Computed values

amorphous HfO2 with 6.7 OH per nm², reaction O-H* + HfCl4 → O-HfCl3* + HCl at a full inhibitor layer of 1,2,4-triazole (bound by triazole + OH* → C2H2N3* + H2O; 4.2 per nm²), less one molecule per cell,, 1.19 nm² cell by r2SCAN+rVV10 (remark: an unconfirmed saddle; one patch of a glass that a learned potential made) → r‡(H–Cl) for the reacting atoms 1.33 Å, r‡(Hf–O) for the reacting atoms 1.93 Å, shortest of 3 reacting O–H distances in the TS geometry 0.97 Å, reacting O-H distance at the transition state, longest of 3 3.54 Å, r‡(Hf–Cl) for the reacting atoms 2.63 Å
amorphous Al2O3 with 7.2 OH per nm², reaction O-H* + MoO2Cl2 → O-MoO2Cl* + HCl at a full inhibitor layer of trimethoxy(phenyl)silane (bound by SiPh(OMe)3 + H* → SiC8H11O2* + CH4O; 1.8 per nm²), 1.11 nm² cell by r2SCAN+rVV10 (remark: one patch of a glass that a learned potential made; the slab has a lower form) → r‡(H–Cl) for the reacting atoms 1.32 Å, r‡(Mo–O) for the reacting atoms 2.05 Å, r‡(O–H) for the reacting atoms 1.73 Å, r‡(Mo–Cl) for the reacting atoms 3.46 Å